1. Fe1 K2 O4 [Pnma, no. 62]: r2SCANh computed least direct gap 3.05 eV, density 2.91 g/cm³, energy above competing phases 8 meV/atom; vs measured: density 2.829 g/cm³